Simulation summary

When a Ta atom (bonded to 5 N at 2.17 to 2.27 Å and 1 Ta at 2.85 Å; 2.1 Å from the defect's centre; 4.5 Å into the electrode from the electrode's outer plane) at an N vacancy (4.4 Å into the electrode from the electrode's outer plane) in a stack of amorphous HfO2 sandwiched between TaN(001) electrodes with 4.8 additional O atoms/nm² is calculated with LAK ΔSCF on r2SCAN geometries (remark: atoms' shifts narrowly missed their lab check; one small model of the interface; the stack has a lower, rebuilt form), the ΔEB(Ta 4f) relative to TaF5 vapor (solid referred to the Fermi level, vapor to the vacuum level) is -12.08 eV and the Ta 4f binding energy shift with respect to the average peak position within the electrode without the defect is -0.30 eV.